| compound | symmetry | system | functional | remark | result |
|---|---|---|---|---|---|
| Au1 Sn2 | Pbca | Sb_Sn (site 1 of 2), 1 out of 16 | PBEsol | - | energy of substitution 0.17 eV |
| B1 yttrium mononitride | - | (001) surface plane, 12.3 Å slab | LDA | doubtful: it includes the strain energy of another functional's geometry | E_surf 1.27 J/m² |